Calculated properties

PBEsol predicts that CdSeTeZn [R3m] has a formation energy of -0.5 eV per atom.
vdW-DF predicts that Ga₂InO₆Sc [P-3m1] has a formation energy of -2.3 eV per atom.
LDA gives Pt4As7Sb [R3] (remark: doubtful: it includes the strain energy of another functional's geometry) a formation energy of -0.5 eV per atom.
r2SCAN+SOC predicts that Mo₃W [Cmmm] (remark: doubtful: it includes the strain energy of another functional's geometry) has a formation energy of 0.0 eV per atom.
MACE-MPA-0 (machine-learned potential) predicts that FeTe₂ [P-3m1] (remark: doubtful: it includes the strain energy of another functional's geometry) has a formation energy of -0.1 eV per atom. Experiment gives FeTe2 (Pnnm) a formation enthalpy of -17.2 kcal/mol, or -0.249 eV/atom (298 K).
PBE predicts that Al2GeSiO7 [Cm] has a formation energy of -2.5 eV per atom.
r²SCAN gives K₃P [P6₃/mmc] a formation energy of -0.3 eV per atom.
LDA predicts that AlFeLa₂O₆ [P4/mmm] (remark: doubtful: it includes the strain energy of another functional's geometry) has a formation energy of -3.2 eV per atom.
PET-MAD-S 1.6 (machine-learned potential) gives Si₂TiZr [Pmc2₁] a formation energy of -0.9 eV per atom.
revPBE+D3 gives Na₂O [P6₃/mmc] (remark: doubtful: it relaxed to a cell whose proportions differ from the given one's by over 8%) a formation energy of -1.3 eV per atom. Experimentally, Na2O (Fm-3m) has a formation enthalpy of -420.6 kJ/mol.
MACE-MPA-0+D3(BJ) (machine-learned potential) predicts that Cd₃Mg₃S₈Zn₂ [C2/m] has a formation energy of -1.0 eV per atom.
PBE gives BaCaNb₂O₆ [P4/mmm] (remark: doubtful: it includes the strain energy of another functional's geometry) a formation energy of -3.0 eV per atom.
PBEsol gives Ag₂CeMg₄Pt [R-3m] a formation energy of -0.2 eV per atom.
PBE gives BiLi₂NbO₆ [R-3] a formation energy of -1.9 eV per atom.
MACE-MPA-0 (machine-learned potential) gives MgInAlO4 [Imma] a formation energy of -2.5 eV per atom.
LDA predicts that CdGa₄O₈Zn [F-43m] (remark: doubtful: it includes the strain energy of another functional's geometry) has a formation energy of -1.9 eV per atom.